Simulation summary

According to B2GP-PLYP-D3(BJ)//ωB97X-D3(BJ), gaseous AlH3 (name: aluminium trihydride) has a vertical IE of 11.29 eV and an adiabatic ionization energy (AIE) of 10.32 eV. According to B3LYP-D4/C-PCM, the intermediate in the aqueous cleavage of the Si-O bond of Si(OH)2(O⁻)-OSiH3 (a cluster model of SiO2 in an alkali) by F⁻ (3 further explicit waters, etchant at 1 mol/L, associative path; at this point: adduct) (remark: continuum solvation is poor at so high a charge) has a Si-O bond distance (bond to the leaving group) of 1.770 angstrom, an internuclear separation R(Si–F) of the new bond of 1.829 angstrom and an angle of the new bond relative to the bond to the leaving group of 171 deg. According to RPBE-D3//r²SCAN+rVV10, HCl-adsorbed α-cristobalite SiO2 (101) surface, 4.9 single silanol groups/nm² (intact molecule, surface coverage 0.61 nm^-2) (remark: the same calculation in r2SCAN+rVV10 missed its lab check) has an adsorption energy, defined as E(adsorbate/surface) − E(surface) − E(free adsorbate) of -0.33 eV. At the RPBE on rescaled rev-vdW-DF2 geometries level, a single Sn_Ru defect on a site 3.9 Å under the stepped (10-15) surface of Ru (remark: the same calculation in rev-vdW-DF2 missed its lab check on pure metals) shows an E_f(Sn_Ru) with μ_Sn from solid α-Sn and μ_Ru from solid Ru of 0.70 eV. According to ωB97M-V/SMD//B3LYP-D4, the aqueous cleavage of the Ge-O bond of Ge(OH)F2-OGe(OH)3 (a cluster model of GeO2) by OH⁻ (3 further explicit waters, etchant at 1 mol/L, associative path) (remark: this method missed its lab check) has an electronic energy change on forming the reactant complex from the isolated reactants of -133.2 kJ mol⁻¹, a relative electronic energy of TS1 (Ge–O bond forming, separated reactants = 0) of -113.3 kJ mol⁻¹, an electronic energy of the first intermediate (adduct) relative to the separated reactants of -111.5 kJ mol⁻¹, a relative electronic energy of TS2 (H transfer, separated reactants as zero) of -102.3 kJ mol⁻¹, an electronic energy change on forming the second intermediate (an adduct) from the isolated reactants of -129.5 kJ mol⁻¹ and a relative electronic energy of TS3 (transfer of 2 H, separated reactants = 0) of -113.0 kJ mol⁻¹. According to RPBE//rev-vdW-DF2, the elementary step *Al(CH3CH(CH2)CH3)2Br → *Al(CH3CH(CH2)CH3)2 + *Br over the Al-terminated Al3Ti (110) facet has an ETS − EIS, with the adsorbed reactant as initial state of 0.06 eV and an apparent activation energy relative to the gas-phase reactant of 0.05 eV. At the rev-vdW-DF2 level, graphene with an adsorbed Ta_3 cluster (lowest-energy isomer identified, without surface reaction) (remark: the same calculation in r2SCAN+rVV10 missed its lab check) shows an energy per atom to break the cluster up completely into isolated adatoms on the surface of 2.85 eV, an energy required to detach a single atom from the cluster onto the bare surface as an isolated adatom of 5.05 eV, an energy per atom relative to the bulk metal of 3.74 eV and a per-atom atomisation energy of the adsorbed cluster into gas-phase atoms, leaving the clean slab of 4.52 eV. At the r²SCAN+rVV10 level, RP-structured Sr3Sn2O7 (fully relaxed, space group Cmc2_1, axes of the ideal Ruddlesden-Popper cell with a ≤ b) (remark: not checked against measurements) shows a mean bridging-anion bond angle between neighbouring octahedra of 160.7 deg and a maximum angular distortion of the unit cell from 90° of 0.3 deg. According to PBEsol on HSE06 geometries, Al on Hf's site next to F on O's site in monoclinic HfO2 (P21/c) (charge +1, spin 1/2, on the O site with 3 Hf at a mean 2.08 Å, about C1 symmetry, nucleus: Hf with 7 O at 2.04 to 2.21 Å, 2.21 Å from the atom with the most spin) (remark: a lower, rearranged state exists) has a spin density integrated over the atom's Voronoi cell of -0.007 electrons. According to transition-state theory on r²SCAN+rVV10, HfI4 adsorbed on a full inhibitor layer of 3-hexyne (bound by hexyne → C6H9* + ½ H2; 2.7 per nm²), less one molecule per cell, on bare Cu(111) slab (supercell area of 1.48 nm²) (remark: not checked against measurements; the inhibitors move aside, over an unknown barrier; with estimated vibrations) has a molecular desorption activation energy from the local Arrhenius slope at 250 °C of 2.65 eV, a log10 of the prefactor of molecular desorption in s⁻¹ at 250 °C of 18.2, a log10 of the molecular desorption rate constant in s⁻¹ at 150 °C of -13.4, a log10 of the molecular desorption rate constant in s⁻¹ at 250 °C of -7.3 and a log10 of the molecular desorption rate constant in s⁻¹ at 350 °C of -3.2. At the r2SCAN level, an O atom (bonded to 1 In, 1 Ga and 2 Zn; to 1 Ga and 2 Zn without the defect; 2.46 Å from the defect) at interstitial H (charge -1; as a hydroxyl; nearest metals Zn at 2.4 Å, Zn at 2.4 Å, In at 2.7 Å, In at 2.7 Å and Ga at 2.7 Å) in amorphous In-Ga-Zn oxide (In:Ga:Zn = 5:1:3) (remark: such values missed their lab check; a learned potential made the glass; it may ionize in a larger cell; metals trap two of the electrons, and in HSE06 such forms are almost never as stable as charge +1) shows a ¹⁷O C_Q of -2.93 MHz and a quadrupolar asymmetry of 0.46. At the transition-state theory on optB88-vdW//r²SCAN+rVV10 level, HfCl4 adsorbed on a full inhibitor layer of acetic acid (bound by AcOH + OH* → C2H3O2* + H2O; 3.8 per nm²), less one molecule per cell, on disordered RuO2 layer on Ru(0001), with 3.8 OH per nm² (a model of ruthenium's native oxide) (1.57 nm² cell) (remark: not checked against measurements; a better pose may have been missed; its electronic state is in doubt; one patch of a glass that a learned potential made; the reference layer relaxed to a lower form; with estimated vibrations) shows a molecular desorption activation energy from the local Arrhenius slope at 250 °C of 1.61 eV, a log10 of the molecular desorption rate constant in s⁻¹ at 150 °C of -0.5, a log10 of the molecular desorption rate constant in s⁻¹ at 250 °C of 3.2 and a log10 of the molecular desorption rate constant in s⁻¹ at 350 °C of 5.7. At the LDA on r²SCAN+rVV10 geometries level, a shorted FeCAP made of (001)-oriented Pca21 Hf0.5Zr0.5O2 and W(110) electrodes (8-cation-layer ordered-alloy film, bcc-W electrodes strained to the film lattice, monodomain, sharp interfaces, P relative to cubic fluorite, top interface with 1/2 extra H per terminal cation) (remark: not checked against measurements; such voltages were far off in lab checks, mostly with the wrong sign) shows an internal bias voltage at zero displacement field (top minus bottom electron barrier height) of 0.04 V. At the B2GP-PLYP-D3(BJ)//ωB97X-D3(BJ) level, the gas-phase dissociation ZrCl3(OAc) → ZrCl3 + OAc (remark: not checked against measurements) shows a ΔE_diss(0 K) of 5.37 eV. At the LAK on r²SCAN geometries level, an O atom (bonded to 4 In; 3.54 Å from the defect) at an O vacancy holding one H (charge -1; as H on metal; the missing O was bonded to 4 In; nearest metals In at 2.1 Å, In at 2.3 Å, In at 2.3 Å, In at 2.6 Å and Ga at 3.1 Å) in amorphous InGaO_x (In/Ga = 1/1) (remark: such values missed their lab check; a learned potential made the glass; it may ionize in a larger cell; metals trap two of the electrons, and in HSE06 such forms are almost never as stable as charge +1) shows a ¹⁷O C_Q of 2.00 MHz. At the r²SCAN+rVV10 level, isolated Au atom on a suspended pristine 1T-SnS2 monolayer (at its landing site) (remark: this method missed its lab check) shows an out-of-plane distance from the centre plane of the sheet of 1.99 angstrom.